First-principles data

With one-shot HSE06 on r²SCAN+rVV10 orbitals and geometries, we obtain for an unsupported (001) nanosheet comprising 6 cationic layers of orthorhombic Pca21-HfO2 (P along c, adsorption of 1 NH2⁻ on the P+ surface and 1 H⁺ on the P− surface per 26 Å²) (remark: not checked against measurements) a surface energy (mean of both faces, relative to the crystal and free NH3 at 0 K) of 1.43 J/m2, an energy relative to the bulk monoclinic (P21/c) phase and free NH3 at 0 K of 460.8 meV per cation and an energy of the crystal that it was cut from relative to the bulk monoclinic (P21/c) phase of 71.9 meV per cation.

With LAK on r²SCAN geometries, we obtain for an O atom (bonded to 3 Ga; 3.88 Å from the defect) at interstitial H (charge +1; as a hydroxyl; nearest metals Ga at 2.4 Å, Ga at 2.6 Å, Ga at 2.6 Å, Ga at 3.1 Å and Ga at 3.4 Å) in non-crystalline Ga2O3 (remark: such values missed their lab check; a learned potential made the glass; includes a lasting rearrangement of the glass) a quadrupole coupling C_Q of ¹⁷O of 4.96 MHz.

With DD-PBE0 on r²SCAN+rVV10 geometries, we obtain for a coherent, periodic (110) multilayer of perovskite-phase SrTiO3 and LaAlO3 (1 and 1 cation planes in turn, stress-free, space group Pmma) (remark: not checked against measurements) a calculated band gap of 4.36 eV.

Calculations on a Ga atom (with a share of the trapped electrons; neighbours O at 1.86, 1.91 and 2.17 Å; nearest metal Ga at 2.53 Å; 2.53 Å from the defect) at interstitial H (charge -1; as a hydroxyl; nearest metals Zn at 2.4 Å, Zn at 2.5 Å, Ga at 2.5 Å, Zn at 2.9 Å and Zn at 3.1 Å) in amorphous InGaZnO4 (cooled at 270 K/ps) with r²SCAN ΔSCF (remark: not checked against measurements; a learned potential made the glass; metals trap two of the electrons, and in HSE06 such forms are almost never as stable as charge +1; without the cell's charged background, about 0.2 eV higher per unit of positive charge) yield a core-level Ga 2p binding-energy shift (relative to its element's mean in the defect-free film) of -0.37 eV.

With CCSD(T)//PBE0-D3(BJ), we obtain for the gas-phase reaction Si2H6 → SiH2(SiH3) + H a bond dissociation enthalpy at 298 K of 371.6 kJ/mol.

Calculations on Al on In's site next to interstitial H in bixbyite In2O3 in Ia-3 (charge +1, C1 symmetry, local vibrational mode: the 3rd highest of 4, a bend or wag of H across its bond to O) with PBEsol at r²SCAN's lattice yield a harmonic wavenumber of 837 cm-1.

Calculations on (dimethylamino)dimethyl(octyl)silane adsorbed on amorphous Si3N4 with 4.3 NH2 and 4.3 NH per 100 Å² of surface (surface cell area 2.33 nm²) with transition-state theory on ωB97M-V//r²SCAN+rVV10 (remark: not checked against measurements; one patch of a glass that a learned potential made; the slab has a lower form) yield a Arrhenius activation energy of molecular desorption (250 °C) of 1.12 eV, a log10 of the rate constant of molecular desorption in s⁻¹ (150 °C) of 6.9, a log10 of the rate constant of molecular desorption in s⁻¹ (250 °C) of 9.4, a log10 of the rate constant of molecular desorption in s⁻¹ (350 °C) of 11.1 and a log10 of the rate constant of molecular desorption in s⁻¹ (450 °C) of 12.3.

Calculations on a Ga atom (neighbours O at 1.78, 1.81 and 1.83 Å; nearest metal In at 2.95 Å; 3.72 Å from the defect) at an O vacancy holding one H (charge 0; as H on metal; the missing O was bonded to 1 In, 1 Ga and 1 Zn; nearest metals Zn at 1.9 Å, In at 2.2 Å, Ga at 2.9 Å, Zn at 3.3 Å and Zn at 3.7 Å) in amorphous In-Ga-Zn oxide (In:Ga:Zn = 1:3:2) with HSE06 on r²SCAN geometries (remark: a learned potential made the glass; this form is never the stable one in HSE06) yield a net s spin on the atom (in its PAW sphere) of 0.030 electrons, a net p spin on the atom (in its PAW sphere) of 0.068 electrons and a net d spin on the atom (in its PAW sphere) of 0.018 electrons.

Calculations on a single Ir adatom at an Cu-substituted B-type step of Ir(111), with every second edge atom replaced by Cu with RPBE (remark: the same calculation in r2SCAN+rVV10 missed its lab check on metal adatoms; the adatom is metastable, as it's lower once it enters or rearranges the surface; the added element's arrangement is assumed) yield an adsorption energy at the step's foot, from the free atom (negative if bound) of -5.549 eV.

With r²SCAN+rVV10, we obtain for BBr3 adsorbed on the α-cristobalite SiO2 (101) surface (4.9 single silanols nm⁻²) (intact molecule, surface coverage 0.61 nm^-2) a net Bader charge on the adsorbate of 0.04 e and a vacuum level shift on adsorption of 0.56 eV.

With rev-vdW-DF2//r²SCAN+rVV10, we obtain for H-adsorbed wurtzite ZnO(10-10) (8.9 atoms/nm², initially bare) (1.34 nm² supercell) a shift of the vacuum level from the unmodified surface (against the potential deep in the slab) of 0.42 eV.

With r²SCAN-D4//ωB97X-D3(BJ), we obtain for the gas-phase dissociative electron attachment e⁻ + InMe(vinyl) → In(vinyl) + CH3⁻ (remark: not checked against measurements) a thermochemical threshold energy at 0 K of 1.17 eV.

With transition-state theory on rev-vdW-DF2 on r²SCAN+rVV10 geometries, we obtain for one Cl2 molecule on free-standing nanoporous graphene (one C6 ring removed, 6 pore-edge C atoms replaced by O) (remark: not checked against measurements; rough, by a factor of ten or more; no tunnelling) a log10 of the rate of crossing the barrier through the sheet in s⁻¹ (per opening, from the gas at 1 bar, 25 °C) of -3.9 and a log10 of the rate of crossing the barrier through the sheet in s⁻¹ (per opening, from the gas at 1 bar, 400 °C) of 1.1.

Calculations on the reaction Si-H* + SiMe3(NMe2) → Si-NMe2* + SiHMe3 (SiMe3(NMe2) = (dimethylamino)trimethylsilane) on 4H-SiC(0001) slab with every top-layer silicon atom terminated by one hydrogen atom (surface cell area 0.98 nm²) with ωB97M-V//r²SCAN+rVV10 (remark: not checked against measurements; on the hexagonally stacked one of this polytype's two terraces) yield a reaction energy (from the separated reactants to the adsorbed products) of -0.12 eV, a reaction energy (from the separated reactants to the separated products) of 0.27 eV and a desorption energy of the gaseous product of 0.39 eV.

With harmonic transition-state theory on r²SCAN+rVV10//rev-vdW-DF2, we obtain for the reaction CH2CNH* → CH2CN* + H* on Ni/Si-terminated NiSi(111) (remark: the same calculation in rev-vdW-DF2 missed its lab check on barriers; the surface itself rearranges) a log10 of the forward rate constant in s⁻¹ (200 °C) of 1.0, a log10 of the forward rate constant in s⁻¹ (300 °C) of 3.1, a log10 of the forward rate constant in s⁻¹ (400 °C) of 4.7, a log10 of the backward rate constant in s⁻¹ (300 °C, per site at unit coverages) of -0.9 and a log10 of the reaction probability per collision from the gas (300 °C) of 0.0.

Calculations on the reaction NH3* + I* → NH2* + HI* on Si-terminated MnP-type RhSi(011) (axes b < a < c) with rev-vdW-DF2 (remark: this method missed its lab check) yield an activation barrier from the separately adsorbed reactants of 1.44 eV.